DFT results

Task: estimate the DFT-PBEsol result for Ti2AlCuO6 (No. 146) (remark: doubtful).
Answer: static ε_r 28.0

Q: What does DFT-PBE give for ZnMgF4 (No. 65) (+1.5% shear strain between [010] and [001])?
A: The static ε_r is 6.6.

Q: What does DFT-PBE give for ZnMgSe2 (No. 156) (+0.8% biaxial strain in the (0001) plane)?
A: The static ε_r is 9.2.

Q: What does DFT-PBE give for zinc-blende GeC (F-43m) (+2.4% uniaxial strain along [111])?
A: The static ε_r is 11.5.